Computed values

At the r2SCAN+rVV10 level, RhTeCl [C2/m] shows a density of 6.17 g/cc and a cohesive energy of the solid of 3.91 eV/atom.

According to r2SCAN+rVV10, KAuS [Cmcm] has a density of 5.65 g/cc, a decomposition energy (negative if stable) of -22 meV atom⁻¹ and a cohesive energy of the solid of 3.45 eV/atom.